Simulation summary

Within DFT (r2SCAN), the (100) surface of USiS [P4/nmm] (t$_{film}$ = 9.3 Å) is found to have a net magnetic moment μ of 0.72 μB per atom.
Within PBEsol+DMFT, a Zr substitutional on Mo in vanadyl molybdate [P4/n] (sublattice concentration 1/4) (remark: doubtful: differences from other cells or methods may come from unequal k-meshes, smearings or other settings) is found to have a largest lasting magnetic moment of any d shell in the paramagnetic regime of 0.253 Bohr magnetons and an instantaneous d-shell moment (maximum over sites) of 1.510 Bohr magnetons.
The (100) surface of AuCuCs$_{2}$Cl$_{6}$ [I4/mmm] (t$_{film}$ = 10.7 Å) was studied in r²SCAN+SOC, where its surface energy σ equals 0.15 J/m^2.
A neutral Ru vacancy in RuPdSrGe$_{2}$ [I$\bar{4}$m2] (25-site supercell) was studied in DFT-PBEsol, where its electronic DOS in a window of about ±0.4 eV centered on the Fermi energy equals 0.423 states/eV per atom.